Calculated properties

## fluorinated β-Ga2O3(010) with 11.6 F/nm², ligand transfer F* + Si(CH3)4 → CH3* + SiF(CH3)3, which hands CH3 to a top Ga atom (originally bonded to 3 F and 2 O), simulation cell with a 1.37 nm² cross-section parallel to the surface
r2SCAN+rVV10 results
remark: the surface is metastable, as it has a lower form
atomic charge of the reacting F atom at the transition state from Bader analysis: -0.79 e
atomic charge of the reacting Si atom at the transition state from Bader analysis: 2.86 e
atomic charge of the reacting C atom at the transition state from Bader analysis: -0.39 e

## non-crystalline SiO2 with 4.1 F atoms per square nanometre, ligand transfer F* + SiCl2(CH3)2 → Cl* + SiFCl(CH3)2, which hands Cl to a top Si atom (originally bonded to 3 O and 1 F), simulation cell with a 1.45 nm² cross-section parallel to the surface
r2SCAN+rVV10 results
remark: one patch of a glass that a learned potential made
atomic charge of the reacting F atom at the transition state from Bader analysis: -0.90 e
atomic charge of the reacting Cl atom at the transition state from Bader analysis: -0.74 e

## Ru(0001) with 4.0×10¹⁴ F/cm² on its terrace, etch step *RuO2 + *F → RuO2F(g) (the Ru is an adatom, and takes F from the terrace), simulation cell with a 1.01 nm² cross-section parallel to the surface
r2SCAN+rVV10 results
remark: a structure isn't fully relaxed; the saddle covers only part of the step
atomic charge of the reacting F atom at the transition state from Bader analysis: -0.66 e

## (111) CaF2, ligand transfer F* + BCl3 → Cl* + BFCl2, which hands Cl to a top Ca atom (originally bonded to 7 F), simulation cell with a 1.52 nm² cross-section parallel to the surface
r2SCAN+rVV10 results
remark: the saddle may be that of another motion
atomic charge of the reacting F atom at the transition state from Bader analysis: -0.87 e
atomic charge of the reacting B atom at the transition state from Bader analysis: 2.20 e
atomic charge of the reacting Cl atom at the transition state from Bader analysis: -0.73 e